DFT results

Q: What does HSE06 hybrid DFT give for iodine substituting for antimony in Al4Sb3As (space group P-43m, No. 215) (an ordered alloy)?
A: The nearest-neighbour distance d_NN of I (neighbour: Al), charge +1 is 2.81 Å, the I displacement from the ideal lattice site, charge state +1 is 0.05 Å, the nearest-neighbour distance d_NN of I (neighbour: Al), charge 0 is 2.80 Å and the I displacement from the ideal lattice site, charge state 0 is 0.06 Å.